Calculated properties

crystal & system & theory & remark & result \\
\hline
vapor-phase SiCl2 insertion into a bond of TiCl4 producing Ti(SiCl3)Cl3 & - & CCSD(T)//ωB97X-D3(BJ) & the same calculation in ωB97M-V missed its lab check on activation energies; a lower saddle may exist; its basis overbinds saddles with such heavy atoms, so the barrier is probably too low & enthalpy of activation at 298 K (singlet pathway, from separated reactants) -5.8 kJ/mol \\
gas-phase proton-transfer reaction SiBr4 + CH3OH → SiBr3OCH3 + HBr & - & PBE0-D3(BJ)//ωB97X-D3(BJ) & the same calculation in ωB97M-V missed its lab check on activation energies & enthalpy of activation at 298 K (singlet pathway, from separated reactants) 55.0 kJ/mol \\
gas-phase reaction Ru(C2H5)Cp(CO)2 + cyclo[NHSiH2NHSiH2] → Ru(NHSiH2NHSiH2CH2CH3)Cp(CO)2 & second reactant: a molecular model of a silazane ring of two Si; surface modeled: silicon nitride & ωB97M-V//ωB97X-D3(BJ) & not checked against measurements; a structure keeps a stray imaginary mode & enthalpy of activation at 298 K (singlet pathway, from separated reactants) 211.5 kJ/mol \\
gas-phase oxidative addition WCp2 + NH3 → WH(NH2)Cp2 & - & ωB97M-V//ωB97X-D3(BJ) & this method missed its lab check on activation energies; strong spin-orbit coupling is left out & enthalpy of activation at 298 K (singlet pathway, from separated reactants) 39.8 kJ/mol \\
the gas-phase reaction Te(NHtBu)2 → Te(NH2)(NHtBu) + Me2C=CH2 & - & ωB97M(2)//PBE0-D3(BJ) & not checked against measurements & single-step enthalpy barrier at 298 K 278.3 kJ/mol \\
gas-phase protolysis MoO2Br2 + (CH3)2NNH2 → MoO2(CH3N(CH3)NH)Br + HBr & - & PBE0-D3(BJ)//ωB97X-D3(BJ) & the same calculation in ωB97M-V missed its lab check on activation energies; the saddle lies below the separated products & enthalpy of activation at 298 K (singlet pathway, from separated reactants) -1.9 kJ/mol \\
gas-phase reaction GaMe2(NEt2) → GaHMe2 + EtN=CHMe & - & ωB97M(2)//PBE0-D3(BJ) & not checked against measurements & single-step enthalpy barrier at 298 K 150.2 kJ/mol \\
gas-phase reaction Ta(NtBu)(NEt2)3 → Ta(NtBu)H(NEt2)2 + EtN=CHMe & - & PBE0-D3(BJ) & not checked against measurements & single-step enthalpy barrier at 298 K 174.1 kJ/mol; Δ‡S (one step, 298 K, 1 bar) -21 J/(mol K) \\
gas-phase reaction Zn(iPr-amd)(C2H5) → ZnH(iPr-amd) + C2H4 & iPr-amd: N,N'-diisopropylacetamidinate & PBE0-D3(BJ) & the same calculation in ωB97M-V missed its lab check on main-group barriers & single-step activation enthalpy at 298 K 187.1 kJ/mol; ΔS‡ at 298 K and 1 bar for one step -16 J/(mol K) \\
gas-phase reaction GeEt4 + H2O → GeEt3(OH) + C2H6 & - & PBE0-D3(BJ) & not checked against measurements; the barrier from the reactants' complex may be much higher & enthalpy of activation, ΔH‡, at T = 298 K for a single step, with separated reactants as the zero of enthalpy 199.7 kJ/mol; entropy change from separated reactants to the transition state of one step (298 K, 1 bar) -150 J/(mol K) \\
gas-phase reaction Zr(OtBu)4 → Zr(OH)(OtBu)3 + Me2C=CH2 & - & ωB97M(2)//PBE0-D3(BJ) & not checked against measurements & single-step enthalpy barrier at 298 K 252.7 kJ/mol \\
gas-phase reaction RuO4 + Si(OH)2(OSiH3)2 → RuO3(OSi(OH)(OSiH3)2)(OH) & second reactant: a molecular model of a geminal silanol; surface modeled: silica & r2SCAN-D4//ωB97X-D3(BJ) & not checked against measurements & enthalpy of activation at 298 K (singlet pathway, from separated reactants) 96.7 kJ/mol \\
gas-phase reaction PH2(NEt2) → PH3 + EtN=CHMe & - & PBE0-D3(BJ) & not checked against measurements & single-step enthalpy barrier at 298 K 303.5 kJ/mol; Δ‡S (one step, 298 K, 1 bar) 6 J/(mol K) \\
gas-phase reaction ZnCl(NEt2) → ZnHCl + EtN=CHMe & - & ωB97M(2)//PBE0-D3(BJ) & not checked against measurements & single-step enthalpy barrier at 298 K 178.9 kJ/mol \\
gas-phase reaction CrO2Et2 → CrO2HEt + C2H4 & - & ωB97M(2)//ωB97M-V & not checked against measurements & single-step enthalpy barrier at 298 K 122.6 kJ/mol \\
the gas-phase reaction Be(OtBu)2 → Be(OH)(OtBu) + Me2C=CH2 & - & CCSD(T)//PBE0-D3(BJ) & not checked against measurements & single-step enthalpy barrier at 298 K 263.8 kJ/mol \\